First-principles data

* aluminium nitride (AlN), substitutional As impurity at the N site, +1 charge state with 1 unpaired spin, without phonon-carrier scattering, isotropic average: r2SCAN + T-matrix and Boltzmann transport (remark: this method missed its lab check on dopants that give free carriers; the defect's scattering is probably a little low; leaves out scattering by the defect's spin or reorientation; rough, as it's largely extrapolated to long waves) phonon thermal conductivity at 300 K and a defect density of 1 × 10²¹ cm⁻³ 30.2 W m⁻¹ K⁻¹
* alpha-Al2O3 [R-3c], interstitial H, charge +1, no free-carrier scattering, 1e20 defects/cm³, averaged over directions: r2SCAN + T-matrix and Boltzmann transport (remark: this method missed its lab check on dopants that give free carriers; the defect's scattering is probably a little low) κL (300 K, massless defect, IFC perturbation only) 36.5 W m⁻¹ K⁻¹
* indium(III) phosphide (InP), substitutional Cu impurity at the In site, 1E20 defects/cc, defect charge -2, free-carrier scattering off: r2SCAN + T-matrix and Boltzmann transport (remark: this method missed its lab check on dopants that give free carriers; the defect's scattering is probably a little low; the change in the bonds probably reaches beyond the atoms calculated) lattice thermal conductivity at 300 K with defect scattering from force-constant changes only 43.5 W m⁻¹ K⁻¹
* monoclinic gallia, substitutional W impurity at the Ga site, direction-averaged, octahedral Ga position, defect charge +3, carrier scattering of phonons omitted: r2SCAN + T-matrix and Boltzmann transport (remark: this method missed its lab check on dopants that give free carriers; the defect's scattering is probably a little low; the change in the bonds probably reaches beyond the atoms calculated) kL (300 K, defect conc. 1e17 cm⁻³) 18.7 W m⁻¹ K⁻¹, κL at 300 K with 1 × 10¹⁸ defects/cm³ 18.5 W m⁻¹ K⁻¹, lattice thermal conductivity at 300 K for a defect concentration of 1 × 10¹⁹ cm⁻³ 16.8 W m⁻¹ K⁻¹, lattice contribution to the thermal conductivity at 300 K with 1 × 10²⁰ defects per cm³ 10.8 W m⁻¹ K⁻¹, phonon thermal conductivity at 300 K and a defect density of 1 × 10²¹ cm⁻³ 4.69 W m⁻¹ K⁻¹
* 3C-SiC [F-43m], Ta on C's site, charge +1, Ta relaxed off the site, no free-carrier scattering, 1e20 defects/cm³: PBEsol (partly with r2SCAN force constants) + T-matrix and Boltzmann transport (remark: the same calculation in r2SCAN missed its lab check on dopants that give free carriers; the defect's scattering is probably a little low; may not be converged in the phonon mesh; from a small supercell, whose images affect the defect strongly) lattice thermal conductivity at 300 K with a boundary scattering length of 20 nm 24.8 W m⁻¹ K⁻¹, lattice thermal conductivity at 300 K with a boundary scattering length of 100 nm 45.7 W m⁻¹ K⁻¹, lattice thermal conductivity at 300 K with a boundary scattering length of 1000 nm 63.4 W m⁻¹ K⁻¹
* cassiterite (stannic oxide), substitutional Al impurity at the Sn site, 1E20 defects/cc, defect charge -1, free-carrier scattering off: HSE06 (partly with r2SCAN force constants) + T-matrix and Boltzmann transport (remark: the same calculation in r2SCAN missed its lab check on dopants that give free carriers; the defect's scattering is probably a little low) κL (⊥ c, 300 K) 34.4 W m⁻¹ K⁻¹, κL ∥ c at 300 K 49.3 W m⁻¹ K⁻¹
* zincblende boron monophosphide, substitutional As impurity at the B site, defect charge +1, spin moment 1 μB, phonon-electron scattering not included: PBEsol (partly with r2SCAN force constants) + T-matrix and Boltzmann transport (remark: the same calculation in r2SCAN missed its lab check on dopants that give free carriers; leaves out scattering by the defect's spin or reorientation; from a small supercell, whose images affect the defect strongly) kL (300 K, defect conc. 1e17 cm⁻³) 488 W m⁻¹ K⁻¹, κL at 300 K with 1 × 10¹⁸ defects/cm³ 450 W m⁻¹ K⁻¹, lattice thermal conductivity at 300 K for a defect concentration of 1 × 10¹⁹ cm⁻³ 332 W m⁻¹ K⁻¹, lattice contribution to the thermal conductivity at 300 K with 1 × 10²⁰ defects per cm³ 153 W m⁻¹ K⁻¹, phonon thermal conductivity at 300 K and a defect density of 1 × 10²¹ cm⁻³ 48.9 W m⁻¹ K⁻¹
* wurtzite GaN [P63mc], interstitial O, charge -2, no free-carrier scattering, 1e20 defects/cm³, averaged over directions: HSE06 (partly with r2SCAN force constants) + T-matrix and Boltzmann transport (remark: the same calculation in r2SCAN missed its lab check on dopants that give free carriers; the defect's scattering is probably a little low) κL (300 K, massless defect, IFC perturbation only) 105 W m⁻¹ K⁻¹
* elemental silicon (Si), N interstitial defect, 1E20 defects/cc, defect charge +1, free-carrier scattering off: HSE06 (partly with r2SCAN force constants) + T-matrix and Boltzmann transport (remark: the same calculation in r2SCAN missed its lab check on dopants that give free carriers; from a small supercell, whose images affect the defect strongly) lattice thermal conductivity at 300 K with a boundary scattering length of 20 nm 13.6 W m⁻¹ K⁻¹, lattice thermal conductivity at 300 K with a boundary scattering length of 100 nm 25.8 W m⁻¹ K⁻¹, lattice thermal conductivity at 300 K with a boundary scattering length of 1000 nm 39.1 W m⁻¹ K⁻¹
* indium(III) arsenide (InAs), substitutional F impurity at the As site, charge state 0, optimized geometry with off-center F, similar to an interstitial-vacancy complex: r2SCAN + T-matrix and Boltzmann transport (remark: this method missed its lab check; the host's gap nearly or wholly closes in this functional; rough, as a distortion around the defect is nearly unstable) kL (300 K, defect conc. 1e17 cm⁻³) 24.1 W m⁻¹ K⁻¹, κL at 300 K with 1 × 10¹⁸ defects/cm³ 23.1 W m⁻¹ K⁻¹, lattice thermal conductivity at 300 K for a defect concentration of 1 × 10¹⁹ cm⁻³ 18.0 W m⁻¹ K⁻¹, lattice contribution to the thermal conductivity at 300 K with 1 × 10²⁰ defects per cm³ 8.91 W m⁻¹ K⁻¹, phonon thermal conductivity at 300 K and a defect density of 1 × 10²¹ cm⁻³ 3.47 W m⁻¹ K⁻¹
* zincblende aluminium phosphide [No. 216], substitutional Si impurity at the Al site, 1E20 defects/cc, defect charge +1, free-carrier scattering off: PBEsol (partly with r2SCAN force constants) + T-matrix and Boltzmann transport (remark: the same calculation in r2SCAN missed its lab check on dopants that give free carriers; the defect's scattering is probably a little low) lattice thermal conductivity at 300 K with a boundary scattering length of 20 nm 11.0 W m⁻¹ K⁻¹, lattice thermal conductivity at 300 K with a boundary scattering length of 100 nm 24.8 W m⁻¹ K⁻¹, lattice thermal conductivity at 300 K with a boundary scattering length of 1000 nm 49.0 W m⁻¹ K⁻¹
* β-trisilicon tetranitride [No. 176], substitutional vanadium impurity at the Si site, q = -1, S = 2/2, n_def = 1×10²⁰ cm⁻³, without phonon–carrier scattering, orientational average: r2SCAN + T-matrix and Boltzmann transport (remark: this method missed its lab check on dopants that give free carriers; leaves out scattering by the defect's spin or reorientation; this method makes the pure crystal's conductivity far too high) κ_lat at 300 K with the defects modeled as pure mass disorder 162 W m⁻¹ K⁻¹